Simulation summary

## MgCd2Sb6 in I4_122, #98, temperature: 300
Boltzmann equation in PET-MAD, on a structure that the potential relaxed and DFT didn't results
MLIP-BTE ⟨κ_lat⟩ at 300 K: 1.30 W/m-K
κL along the highest-κL direction (BTE, MLIP, 300 K): 1.67 W/m-K
smallest eigenvalue of κ_lat (ML potential, phonon BTE, T = 300 K): 1.11 W/m-K
MLIP-based Boltzmann-transport lattice thermal conductivity anisotropy (highest/lowest direction) at 300 K: 1.50
isotropic average of κl at 300 K in the absence of isotopic disorder (MLFF-based Boltzmann transport calculation): 1.31 W/m-K
mean relative phonon linewidth at 300 K (BTE, machine-learning potential): 2.49 %

## BaAl4GeTe8 in C2
r²SCAN results
mean atomic volume: 35.0 Å^3/atom

## NaScTi7O16 in Pmm2, #25
B3LYP results
enthalpy of formation: -3.29 eV per atom

## Cs5NiO4 in P2_1/c, #14, temperature: 300
r2SCAN+U results
remark: without scattering by spins
lattice thermal conductivity along the most conductive direction at 300 K (BTE, r2SCAN+U): 0.39 W/m-K
average lattice thermal conductivity of the isotopically pure crystal at 300 K (BTE, r2SCAN+U): 0.32 W/m-K
lattice thermal conductivity along the a axis at 300 K from the Boltzmann transport equation with r2SCAN+U: 0.30 W/m-K
κ_lat,b (300 K, BTE, r²SCAN+U): 0.27 W/m-K
phonon thermal conductivity in the c direction at 300 K from the BTE with r2SCAN+U force constants: 0.38 W/m-K

## Sc4TiTaMo4C10 in R3m, #160
r²SCAN results
superconducting gap variation over the Fermi surface (r2SCAN): 52 %
intrinsic coherence length ξ0 from r²SCAN: 3 nm
intrinsic London penetration depth calculated with r²SCAN: 102 nm
r2SCAN-calculated λ × mean-squared phonon energy: 2369 meV²
ω_log (r2SCAN): 24.2 meV
pair-breaking current density in the absence of defects: 303 MA/cm²

## La3PrSn4O14 in R-3m, #166, temperature: 300
r²SCAN results
phonon thermal conductivity along the c axis at 300 K from r2SCAN Boltzmann transport calculations: 6.59 W/m-K

## In2TeSe2 in I4_1md, #109
r2SCAN+rVV10 results
κ_lat along the a axis at 300 K from the phonon Boltzmann equation in r2SCAN: 1.23 W/m-K
κ_lat,b (300 K, BTE, r2SCAN): 1.23 W/m-K
phonon thermal conductivity along the c axis at 300 K from r2SCAN Boltzmann transport calculations: 1.20 W/m-K
Λ50 at 300 K (phonon BTE, r2SCAN): 43.2 nm
direction-averaged phonon thermal conductivity of the isotopically pure crystal at 300 K from the Boltzmann transport equation with r2SCAN: 1.23 W/m-K
four-phonon contribution to the total scattering rate of heat-carrying phonons at 300 K (BTE, r2SCAN): 23.7 %

## ordered Hf0.5Zr0.5O in P321, #150
Meep, on r2SCAN results
dense L/S contrast of the mask: 99.8 %
mask's best-focus shift between two pitches: 6.4 nm

## Mg2ZnS3 in Cmc2_1, #36
r²SCAN results
enthalpy of formation: -1.42 eV per atom

## Pd2Al in Fm-3m, #225
GGA-PBEsol results
bulk modulus B: 148 GPa

## ordered Zr0.5Ti0.5RuRhAl in R3m, #160, temperature: 300
Boltzmann equation in r2SCAN results
average frequency-normalised phonon linewidth at 300 K (Boltzmann transport, r2SCAN): 0.40 %
ratio of coherence conductivity κc to total lattice thermal conductivity κL at 300 K (BTE with the r2SCAN functional): 1.00 %

## KInTe2 in I4/mcm, #140
r2SCAN+rVV10 results
shear modulus μ: 14 GPa
E: 34 GPa

## CsSi8H in P2_1/m, #11
HSE results
calculated min. direct gap: 1.61 eV

## ZnGaSbTe in R3m, #160
G0W0@r2SCAN (with r2SCAN's spin-orbit coupling added) results
calculated minimum direct band gap (G0W0+SOC): 1.22 eV
calculated offset of the smallest direct gap above the band gap in G0W0 with SOC: 0.00 eV

## ZnAl2TiN4 in Pc, #7
r²SCAN results
hydrostatic charge constant (dh): 1.2 pC/N
highest piezoelectric charge constant in shear: 7.0 pC/N
max. thickness-shear k²: 4.3 %

## HgCdSb2 in P212121
HSE results
calculated min. direct gap: 0.64 eV